Relaxed structures from a DFT study of gaseous P(NEtMe)2(OH); name: bis(ethylmethylamino)(hydroxy)phosphine

They can include metastable forms and fragments. An ion may have rearranged or come apart. Learned potentials proposed many of the starting structures.

The neutral form of P(NEtMe)2(OH) (6 C, 17 H, 2 N, 1 O and 1 P atoms, singlet), relaxed in ωB97X-D3(BJ):
27
pbc="F F F"
P 1.076 -1.032 -0.158
C -1.116 0.646 -2.349
C -0.336 -0.67 -2.389
N -0.27 -1.371 -1.114
C -1.508 -1.975 -0.658
H -1.134 1.12 -3.343
H -0.65 1.351 -1.642
H -2.16 0.49 -2.034
H -0.785 -1.349 -3.138
H 0.697 -0.475 -2.718
H -1.313 -2.596 0.225
H -1.914 -2.629 -1.449
H -2.286 -1.233 -0.4
C 1.885 2.092 2.021
C 1.231 1.488 0.78
N 0.693 0.152 1.005
C -0.548 0.106 1.758
H 2.714 1.455 2.366
H 1.169 2.197 2.85
H 2.285 3.094 1.799
H 1.977 1.415 -0.029
H 0.434 2.166 0.412
H -1.375 0.611 1.222
H -0.835 -0.939 1.938
H -0.432 0.593 2.74
O 0.925 -2.378 0.797
H 1.575 -2.332 1.508

The cation of P(NEtMe)2(OH) (6 C, 17 H, 2 N, 1 O and 1 P atoms, charge +1, doublet), relaxed in ωB97X-D3(BJ):
27
pbc="F F F"
P 0.817 -0.629 0.606
C 1.251 2.857 -0.417
C 0.139 1.9 -0.015
N 0.556 0.913 1.007
C 0.811 1.4 2.368
H 0.879 3.559 -1.179
H 1.607 3.455 0.435
H 2.106 2.312 -0.845
H -0.725 2.448 0.398
H -0.222 1.34 -0.891
H 1.072 0.558 3.024
H -0.095 1.885 2.763
H 1.64 2.122 2.381
C -0.938 -2.213 -2.202
C -0.529 -2.547 -0.773
N -0.562 -1.34 0.084
C -1.85 -1.022 0.701
H -0.236 -1.496 -2.652
H -0.929 -3.131 -2.809
H -1.953 -1.792 -2.248
H 0.485 -2.967 -0.75
H -1.205 -3.289 -0.32
H -1.785 -0.08 1.258
H -2.162 -1.831 1.38
H -2.602 -0.915 -0.095
O 1.741 -0.789 -0.69
H 2.691 -0.707 -0.517

The neutral form of P(NEtMe)(OH) (3 C, 9 H, 1 N, 1 O and 1 P atoms, doublet), relaxed in ωB97X-D3(BJ):
15
pbc="F F F"
P 1.696 -1.233 0.137
C -0.317 1.538 -1.029
C 0.442 1.165 0.243
N 0.402 -0.261 0.551
C -0.875 -0.799 0.989
H 0.094 0.991 -1.892
H -1.387 1.294 -0.948
H -0.233 2.618 -1.229
H 0.038 1.723 1.108
H 1.499 1.458 0.142
H -0.733 -1.813 1.387
H -1.294 -0.165 1.79
H -1.612 -0.861 0.17
O 0.881 -2.42 -0.701
H 1.399 -3.236 -0.718

The cation of P(NEtMe)(OH) (3 C, 9 H, 1 N, 1 O and 1 P atoms, charge +1, singlet), relaxed in ωB97X-D3(BJ):
15
pbc="F F F"
P 1.612 -1.23 -0.17
C -0.433 1.728 -0.896
C 0.515 1.12 0.125
N 0.349 -0.358 0.248
C -0.957 -0.839 0.728
H -0.297 1.27 -1.888
H -1.486 1.625 -0.596
H -0.218 2.803 -0.985
H 0.362 1.539 1.131
H 1.565 1.311 -0.153
H -0.889 -1.892 1.021
H -1.252 -0.228 1.592
H -1.703 -0.728 -0.071
O 1.096 -2.707 0.048
H 1.737 -3.414 -0.134

The anion of P(NEtMe)(OH) (3 C, 9 H, 1 N, 1 O and 1 P atoms, charge -1, singlet), relaxed in ωB97X-D3(BJ):
15
pbc="F F F"
P 1.711 -1.334 0.316
C -0.186 1.257 -1.084
C 0.417 1.111 0.32
N 0.455 -0.247 0.839
C -0.853 -0.761 1.19
H 0.371 0.62 -1.788
H -1.243 0.943 -1.109
H -0.139 2.308 -1.426
H -0.148 1.759 1.027
H 1.456 1.475 0.297
H -0.724 -1.706 1.739
H -1.403 -0.045 1.839
H -1.507 -0.973 0.315
O 1.161 -1.807 -1.296
H 0.632 -2.601 -1.178
